Simulation summary

HSE06 gives Cu substituting for Ag (14-fold site) in SrAg6Sn2 in P4/mmm (1 in 24) (remark: doubtful: it includes the strain energy of another functional's geometry) a substitutional energy of 0.18 eV.
PBEsol gives substitutional Cr on the Cu site in stannite CZGeSe (1 in 8) a substitutional energy of 0.95 eV.
HSE06 predicts that ordered Ta₀.₅Nb₀.₅C in P4/nmm has a DOS within ~0.4 eV of EF of 0.275 states/eV per atom.
r2SCAN+rVV10 gives a 2D form of GeTe (germanium(II) telluride) in P2₁2₁2₁ (1 layer) a cleavage energy Ecl of 0.29 J m⁻².
PBEsol gives the (112̄0) surface plane of BiInO₃ (bismuth indate) in R3c (11.7 Å film) an electron affinity of 3.77 eV.
MACE-MPA-0 (machine-learned potential) gives substitutional Se on the S site in Ba₂SH₂ in P3̄m1 (1 in 6) a substitutional energy of 0.11 eV.
r2SCAN predicts that a CrRu₃(100) slab in Imm2 (4.0 Å film) has a ⟨dNN⟩ of 2.407 Å.
r2SCAN gives a neutral Co vacancy defect (next to 6 Co and 6 Ni) in Co₇Ni₂ in P3̄1m (27-atom cell) an average outward displacement of the defect's nearest neighbors of -0.010 Å and a largest displacement of a host atom of 0.014 Å.